Computed values

At the B3LYP-D4/C-PCM level, the second transition state in the aqueous cleavage of the Ga-N bond of [Ga(OH)3-NH2]⁻ (a cluster model of GaN in an alkali) by H2O2 (keeping its O-O bond) (3 further explicit waters, etchant at 1 mol/L, a path on which the metal first binds the new group; at this point: Ga-N breaks) shows a Ga–N distance to the leaving group of 3.019 angstrom and a magnitude of the imaginary frequency ν‡ of 118 cm^-1. At the rev-vdW-DF2 level, the reaction SiH2OC(CH3)(CHC(CH3)(O))* → SiHOC(CH3)(CHC(CH3)(O))* + H* on Mo(110) (remark: not checked against measurements) shows a reaction energy at infinite separation of the adsorbed species of -0.22 eV.